According to r2SCAN+rVV10 with HSE06 band edges, CaI₂/GaSe bilayer (remark: this method failed a lab check: barrier for holes) has a hole barrier from the lower sheet into the upper of 0.757 eV.